Calculated properties

YFeSi [Pnma, orthorhombic] by r2SCAN meta-GGA => mean Bader basin volume (Y) 15.2 Å³, mean Bader basin volume (Fe) 16.3 Å³, mean Bader basin volume (Si) 22.5 Å³